First-principles data

Formula	Symmetry	Case	Theory	Remark	Result
Zn diffusion along the coincidence interface of Cu(111) with Ti(0001)	-	4:3 surface cells in registry, relative rotation 30°, titanium strained by -0.6% and -0.6%	r2SCAN	this method missed its lab check; an idealized interface	activation energy including any defect formation (along [-101]) 1.43 eV; activation energy including any defect formation (along [1-21]) 1.43 eV
ZrO$_{2}$ in the tetragonal P42/nmc structure with Al replacing 12.5% of the cations, charge-balanced by vacancies on 3.12% of the O sites	-	+2% biaxial strain relative to the polar phase's (001) plane, lowest-energy orientation for this phase, one Zr$_{28}$Al$_{4}$O$_{62}$ SQS cell	r2SCAN+rVV10	not checked against measurements; the tetragonal cell is distorted, and is tetragonal only on average	shortest edge of the pseudocubic cell 5.024 Å; middle edge of the pseudocubic cell 5.115 Å; longest edge of the pseudocubic cell 5.382 Å
surface-fluorinated monoclinic ZrO$_{2}$(-111) (F coverage: 18.0 atoms/nm²)	-	ligand transfer F* + AlH(CH3)2 → H* + AlF(CH3)2, which hands H to a top Zr atom (originally bonded to 5 F and 3 O), surface unit cell of 1.33 nm²	HSE06-D3(BJ)//r2SCAN+rVV10	not checked against measurements; the product has a lower form; the starting site has a lower form; the surface is metastable, as it has a lower form	reaction energy (from the separated reactants to the separated products) 0.48 eV; desorption energy of the gaseous product 1.89 eV
amorphous In$_{2}$O$_{3}$ (a-In$_{2}$O$_{3}$)	-	O atom (bonded to 4 In at 2.09 to 2.35 Å), sample 6, generated by quenching, no defect introduced	r2SCAN with semicore states	such values missed their lab check; a learned potential made the glass	quadrupole coupling C_Q of ¹⁷O -1.80 MHz
a shorted capacitor of polar (Pca21) ZrO2 (001) between W(110) electrodes	-	8 cation planes thick, bcc W strained to fit the film, abrupt single-domain model, polarization counted from cubic fluorite, with 1/2 O added for each outermost cation at its top interface, polarized toward the top interface	PBEsol on r2SCAN+rVV10 geometries	the same calculation in HSE06 missed its lab check	electron barrier (interface that the polarization points away from) 1.28 eV; electron barrier (interface that the polarization points toward) 1.04 eV; hole barrier (interface that the polarization points away from) 2.57 eV; hole barrier (interface that the polarization points toward) 2.82 eV
dissociation of adsorbed Mo((CH$_{3}$)$_{3}$CN)2(NH$_{2}$) into adsorbed Mo((CH$_{3}$)$_{3}$CN)2 and adsorbed NH$_{2}$ on Mo/N-terminated β-Mo$_{2}$N(001)	-	-	rev-vdW-DF2	the program warned about an electronic state	Mo-N distance in the transition state (breaking bond) 2.90 Å; magnitude of the transition state's imaginary frequency (rigid slab) 186 cm-1; net Bader charge on the adsorbate in the transition state -1.23 e; zero-point correction to the forward barrier -0.08 eV
gaseous NiOF	-	name: fluorooxonickel	binary-encounter-Bethe (BEB) theory on G0W0 levels//ωB97X-D3(BJ)	not checked against measurements	total electron-impact ionization cross section at 15 eV 0.330 Å²; total electron-impact ionization cross section at 20 eV 1.41 Å²; total electron-impact ionization cross section at 30 eV 3.08 Å²; total electron-impact ionization cross section at 50 eV 4.88 Å²; total electron-impact ionization cross section at 70 eV 5.66 Å²; total electron-impact ionization cross section at 100 eV 6.08 Å²
H-terminated Si(100)-(2×1) (one H per dimer atom)	-	etch step (*Si)2(*SiH)SiF + HF(g) + H2O(g) → (*Si)(*SiH)SiF2 + *SiH + H2O(g) (HF breaking the Si-Si back bond, with H2O as the proton's relay; doped with P; P in place of a subsurface Si, two bonds from the site), 1.18 nm² supercell	r2SCAN+rVV10	for very heavy doping, and the dopant's effect is uncertain by about 0.1 eV	change in the cell's outward dipole (after the step, with any gaseous product gone, from the surface before the step) -0.21 e Å
Pb2ZrTiO6	R3m	Ga on Ti's site	HSE06	a further charge may be stable; not checked against measurements	lowest stable charge -1 e
hydroxylated α-cristobalite SiO$_{2}$(101) (4.9 OH/nm², single silanols)	-	etch step (*O)SiF(CH3)2 + HF(g) → *OH + SiF2(CH3)2(g) (HF breaking the last Si-O back bond), 1.63 nm² supercell	HSE06-D3(BJ)//r2SCAN+rVV10 with a CCSD(T) cluster correction	r2SCAN+rVV10 missed its lab check on barriers	activation barrier (from the adsorbed state) 1.42 eV; transition-state energy (relative to the separated reactants) 0.80 eV; reverse barrier (from the adsorbed products) 1.23 eV
a-In-Zn-O (cation ratio In:Zn = 1:2)	-	O atom (bonded to 1 In and 3 Zn at 1.91 to 2.15 Å), sample 7, generated by quenching, no defect introduced	r2SCAN with semicore states	such values missed their lab check; a learned potential made the glass; the sign means little, as η is near 1	quadrupole coupling C_Q of ¹⁷O 1.45 MHz
migration of the complex of substitutional P and a vacancy on Al sites along the Σ3 (112) symmetric tilt grain boundary about [1-10] in CsCl-structured IrAl	-	-	RPBE	not checked against measurements	migration barrier (along [1-10]) 2.49 eV; migration barrier (along [11-1]) 2.86 eV; migration barrier in the easiest direction minus the bulk's 0.17 eV; migration barrier in the easiest direction minus the bulk's, plus the segregation energy -0.61 eV
Co(CO)$_{4}$ on the Al/Co-terminated (110) surface of CoAl at an initial H coverage of 4.4 atoms nm⁻²	-	0.91 nm² surface supercell	rev-vdW-DF2	it may split as it lands	net Bader charge on the adsorbate -1.05 e; work function change on adsorption 0.75 eV; highest harmonic wavenumber of the adsorbate 2018 cm-1
bulk SiGe (F-43m) in which 1.56% of the silicon sites are occupied by oxygen (impurity density 3.7×10²⁰ cm⁻³)	-	alloy with chemical order, periodic uncharged dopants, r2SCAN-optimized lattice of the undoped material, site-symmetry group 3m, spin-orbit effects ignored	LAK on r2SCAN geometries	not checked against measurements; another form is close in energy, and other methods may prefer it	theoretical mean energy of the impurity band in the gap (above the valence band edge) 0.85 eV; theoretical bottom of the impurity band in the gap (above the valence band edge) 0.60 eV; theoretical top of the impurity band in the gap (above the valence band edge) 0.98 eV; filling of the impurity band in the gap 0.0 %; share on O of the impurity band in the gap 5 %; share on O's neighbors of the impurity band in the gap 46 %
rhombohedral LaAlO$_{3}$	-	N$_{O}$–N$_{O}$ pair, charge state +2, C1 symmetry	r2SCAN	-	bond length N-N (at the defect) 1.282 Å; net spin moment 2 μB
Co	P6$_{3}$/mmc	(0001)[2-1-10] shear loading, all other σ$_{ij}$ = 0	PBEsol	this method missed its lab check; in PBEsol an instability sets in before the peak	ideal shear strength (first peak of the true stress) 10.5 GPa; ratio of the ideal strength to the shear modulus 0.093
MgO(111) pre-hydroxylated to 13.1 bridging OH/nm², with 3.3 OH/nm² subsequently displaced by F	-	reaction OH(surface) + 1/2 F2(g) → F(surface) + 1/2 O2(g) + 1/2 H2(g), surface unit cell of 0.92 nm²	HSE06//r2SCAN+rVV10	not checked against measurements	mean reaction energy (from zero up to this coverage) -1.23 eV
elementary step CO$_{2}$* → CO* + O* on CO-precovered Mo(321) (9.0 CO/nm²)	-	1.11 nm² surface supercell	r2SCAN+rVV10//rev-vdW-DF2	the same calculation in rev-vdW-DF2 missed its lab check on clean surfaces' barriers; the surface itself rearranges; the layer rearranges into a lower form than its reference; the layer rearranges into a higher form than its reference, and a lower one may exist; the layer has a lower arrangement that the search missed; the barrier may be far too high, as the path may not begin at the reactant's lowest pose; the search may have missed a lower arrangement of the layer	reverse activation barrier from the separately adsorbed products 1.40 eV
threefold-coordinated (sp²) amorphous BN	-	reaction B-N + H2S → B-SH + H-N of one molecule with one B-N bond, attack at B 3-fold coordinated by N, leaving N 3-fold coordinated by B at 102° and 143° to the reacting bond, one 1.48 Å bond chosen for low TS and product energies	transition-state theory on r2SCAN+rVV10	not checked against measurements; the glass is a bond-switching model; the highest of 2 saddles; no tunnelling or back reaction	log10 of the prefactor in s⁻¹ (including the zero-point term, 25 °C) 11.7; log10 of the rate constant in s⁻¹ (once the molecule is beside the bond, 400 °C) 6.8; log10 of the rate per bond in s⁻¹ (in equilibrium with the gas at 1 bar, 400 °C) 3.1; log10 of the prefactor in s⁻¹ (including the zero-point term, 400 °C) 11.6; log10 of the rate constant in s⁻¹ (once the molecule is beside the bond, 900 °C) 8.8; log10 of the rate per bond in s⁻¹ (in equilibrium with the gas at 1 bar, 900 °C) 3.9
interstitial H in amorphous In-W-O with an In/W atomic ratio of 5/1	-	average over samples	r2SCAN	a learned potential made the glass; the activation energy is too high, to judge by measurements on In-Ga-Zn oxides	long-range migration barrier from the deepest site (charge +1) 1.35 eV
InP	-	P$_{In}$–N$_{P}$ pair, charge 0, C3v symmetry, local vibrational mode: the 6th highest of 7 found about its light atoms, in a phonon gap	r2SCAN	its lab check passed, but had no case like this; further local modes may be missing	harmonic wavenumber 219 cm-1; harmonic wavenumber (¹⁵N in place of ¹⁴N at the defect's N) 217 cm-1
reaction RuCp2* → Ru(Cp)* + (Cp)* on Al-terminated RuAl(100) precovered with 2.5 (Cp) per nm²	-	1.61 nm² surface supercell	rev-vdW-DF2	this method missed its lab check on clean surfaces' barriers; only an estimate, as no saddle converged	activation barrier from the adsorbed reactant 2.86 eV; energy of the transition state relative to the gas-phase reactant 2.22 eV
clean monoclinic HfO$_{2}$(-111) surface	-	F atom (in F4Ta; bonded to Ta, and to Hf of the surface; F-Ta 2.13 Å, F-surface Hf 2.08 Å) of reacted TaF5 (split into F4Ta (on Hf and O) and F (on Hf)), surface concentration Γ = 0.76 nm⁻²	PBEsol ΔSCF on r2SCAN+rVV10 geometries	its lab check passed, but had no case like this; other products may be lower	core-level F 1s binding energy (from the vacuum level of the adsorbate-free surface, calibrated to one measured line) 690.36 eV
the aqueous oxidation of the Ge-Ge bond of GeH(GeH3)2-GeH3 (a cluster model of germanium) by peracetic acid	-	3 further explicit waters, etchant at 1 mol/L, one-step oxidation	LC-ωPBE-D3(BJ)/SMD//B3LYP-D4	this method missed its lab check	Gibbs energy of the transition state relative to the separated reactants (2 Ge-O bonds form, Ge-Ge breaks, O-O breaks and H transfer, 25 °C) 173.7 kJ/mol
ZrC	Fm-3m	Bi on Zr's site, rich limits set by the pure elements or spontaneous vacancies, ignoring other compounds	optB86b-vdW on r2SCAN geometries	not checked against measurements	solution energy (Zr-rich, Bi from bulk Bi) 6.92 eV; solution energy (C-rich, Bi from bulk Bi) 5.73 eV
Al(CH3CH(CH2)CH3)2(dmap) adsorbed on Al-terminated Ni2Al3(10-11)	-	dmap: 1-dimethylamino-2-propoxide	rev-vdW-DF2	-	C-O bond length within the adsorbate 1.44 Å; longest C-N bond length within the adsorbate 1.50 Å
cubic BAs	F-43m	Mn$_{i}$	DD-RSH-CAM	-	distance from the Mn atom to its nearest neighbour, B (charge +2) 2.15 Å; distance from the Mn atom to its nearest neighbour, B (charge +1) 2.11 Å; distance from the Mn atom to its nearest neighbour, B (charge 0) 2.07 Å
amorphous In-Ga-Zn oxide (In:Ga:Zn = 2:3:1)	-	O atom (bonded to 1 In and 3 Ga; to 1 In and 2 Ga without the defect; 2.67 Å from the defect) at an O vacancy with one H 6.0 Å away (charge -1; as H on metal; the missing O was bonded to 1 In and 2 Ga; the metals nearest to the vacant site are In at 2.0 Å, Zn at 2.3 Å, Ga at 2.5 Å, Ga at 3.0 Å and In at 3.1 Å)	r2SCAN	such values missed their lab check; a learned potential made the glass; it may ionize in a larger cell; metals trap two of the electrons, and in HSE06 such forms are almost never as stable as charge +1	quadrupole coupling C_Q of ¹⁷O -2.39 MHz; field-gradient asymmetry η 0.60
GaN	-	Mn$_{Ga}$–Mg$_{Ga}$ pair, charge +1, spin 1, about Cs symmetry, nucleus: Ga with 4 N at 1.93 to 2.05 Å, 3.19 Å from the atom with the most spin	DD-PBE0 on HSE06 geometries	-	quadrupole coupling eQVzz/h of ⁶⁹Ga 28.1 MHz; net spin on the atom (in its Voronoi cell) 0.007 electrons
short-circuited capacitor of tetragonal P4mm PbZr$_{0.5}$Ti$_{0.5}$O$_{3}$(001) with Ir-terminated IrAl(001) electrodes	-	16 cation planes thick, ending in (Zr,Ti)O2 below and PbO above, ordered alloy, CsCl-type IrAl strained to fit the film, abrupt single-domain model, polarized away from the top interface, planes counted from the interface that the polarization points away from	r2SCAN+rVV10	not checked against measurements; the electrode is strained by up to 5.7%	mean cation Bader charge in cation plane 1 1.38 e; mean cation Bader charge in cation plane 2 2.45 e; mean cation Bader charge in cation plane 3 1.40 e; mean cation Bader charge in cation plane 4 2.47 e; mean cation Bader charge in cation plane 5 1.40 e; mean cation Bader charge in cation plane 6 2.47 e
a-In-Zn-O (cation ratio In:Zn = 2:1)	-	Zn atom (neighbours O at 1.92, 1.93 and 1.94 Å; nearest metal In at 2.83 Å; 2.1 Å from the defect) at an O vacancy (charge +2; the missing O was bonded to 2 In and 2 Zn; nearest metals Zn at 2.1 Å, In at 2.4 Å, Zn at 2.5 Å, In at 2.7 Å and In at 3.2 Å)	r2SCAN	such values missed their lab check; a learned potential made the glass	quadrupole coupling C_Q of ⁶⁷Zn 46.4 MHz; field-gradient asymmetry η 0.24
gaseous YH(tBu)2	-	name: bis(tert-butyl)hydridoyttrium	ωB97X-D3(BJ)	-	zero-point energy 6.625 eV